Computed values

SbO2 (Fm-3m) / PBE+D3 (remark: doubtful: it includes the strain energy of another functional's geometry) / energy relative to the C2/c structure: 376.7 meV/atom
In2SeS (P63mc), under 1 GPa / PBE+D3(BJ) / volume: 27.0 Å³/atom
beta-Bi2Pd / PBE+D3(BJ) (remark: without LO-TO splitting) / highest zone-center phonon frequency: 108 cm-1
MnFeCoNi5 (Pmmm) / r2SCAN / net magnetic moment: 1.41 μB/atom
Mo9PtRuCu (P4mm) / PW91 / density of states within about 0.4 eV of the Fermi level: 0.863 states/eV per atom
In6N2As3Sb (P3m1), uniaxial [11-20] strain of -2% / PET-OMat-S (machine-learned potential) / volume: 25.6 Å³/atom
Al3P2As (Imm2), (001) in-plane biaxial strain of +2.4% / HSE06@PBE / calculated smallest direct gap: 2.320 eV
CsKBrI (P4mm) / LAK / calculated band gap: 4.37 eV
Al3As2Sb (P3m1) / r2SCAN / bulk modulus: 67 GPa
WTe2, sheet, +1% uniaxial strain in its plane, at right angles to a shortest lattice vector / PBE / density of states within about 0.2 eV of the Fermi level: 0.170 states/eV per atom / energy relative to the unstrained cell: 1.121 meV/atom / uniaxial stress, positive in tension: 1.052 N/m
SnMoS2Se2 (P3m1), biaxially strained by +1.6% in the (0001) plane, cell otherwise fixed / PBE+D3(BJ) / density of states within about 0.2 eV of the Fermi level: 0.223 states/eV per atom / energy relative to the unstrained cell: 5.758 meV/atom / mean in-plane stress, positive in tension: 2.678 GPa
CuO (Fm-3m), lattice parameters set to NiO values / r2SCAN / density of states within about 0.2 eV of the Fermi level: 0.718 states/eV per atom / mean Fermi velocity: 4.715 10⁵ m/s
Cs6CuAgO2 (P-6m2), (0001) in-plane biaxial strain of -1.5% / PBEsol / mean electron effective mass: 0.52 m_e
CuPt-ordered GaAlAs2, uniaxial [0001] strain of +1.2% / GW (G0W0 from PBE) / calculated band gap: 1.65 eV
Ba3MnPtO6 (R-3c) / PBE+U / largest spin moment on one atom: 4.590 μB
LiNbS3 (R3c), biaxially strained by -4.5% in the (0001) plane, cell otherwise fixed / r2SCAN / mean distance to the nearest neighbour: 2.323 Å / shortest distance from Nb to its first shell of neighbours: 2.298 Å / longest distance from Nb to its first shell of neighbours: 2.298 Å